Computed values

Calculations on W substituting for Mo (site 3 of 3) in Ti3Mo3Al2C4 [P3m1] (1 in 12) with r²SCAN yield a density of states within about 0.4 eV of the Fermi level of 0.395 states/eV per atom.

Calculations on Cd2SSe [Cm] with HSE06@PBE yield a calculated band gap of 1.65 eV.

With LDA, we obtain for a neutral vacancy on the Ti sublattice in orthorhombic ordered Zr0.5Ti0.5Si [Pmn21, #31] (32-atom host supercell) a density of states within about 0.4 eV of the Fermi level of 0.455 states/eV per atom.

With r²SCAN, we obtain for neutral Ga on the Al site in rhombohedral ordered Ga0.8Al0.2As [R3m, #160] (40-atom cell, chemical potentials of the pure elements) (remark: doubtful) a formation energy of 0.35 eV.

With WC, we obtain for a neutral native Ga interstitial in hexagonal Sc2GaBi3 [P-6m2, #187] (24-atom host supercell) a density of states within about 0.4 eV of the Fermi level of 0.568 states/eV per atom.

Calculations on β-BaZn2As2(101) surface [I4/mmm, #139] (3.9 Å thick layer) with r2SCAN+D3(BJ) yield an electron affinity of 3.26 eV.

Calculations on a film with its surfaces parallel to the (010) planes of FeB (iron monoboride) (~7 Å thick, outermost Fe replaced by Co) with PBE (remark: doubtful) yield a magnetic moment of 0.37 μB per atom.

Calculations on a (110)-oriented surface of clausthalite (lead monoselenide) (8.8 Å thick layer) with PBE yield a calculated smallest direct gap of 1.219 eV. When bulk PbSe (rocksalt, Fm-3m) is measured, the smallest direct gap is 0.29 eV (300 K).